When Zn substituting for Al in HfRhAl in Pnma (1 in 8) is calculated with HSE06, the electronic density of states near the Fermi level (within about 0.4 eV) is 0.330 states/eV per atom. When a neutral H interstitial in Sc4Pt2AuAg in R-3m (32-atom cell) is calculated with LDA, the electronic density of states near the Fermi level (within about 0.4 eV) is 0.743 states/eV per atom. We ran OFR2 on a La-for-Nb substitution (site 1 of 3) in niobium diselenide in P-6m2 (1 in 12) and found that its electronic density of states near the Fermi level (within about 0.4 eV) is 0.728 states/eV per atom. When a C-for-Se substitution in Ti5Se4 in I4/m (1 in 12) is calculated with PBEsol, the electronic density of states near the Fermi level (within about 0.4 eV) is 0.783 states/eV per atom.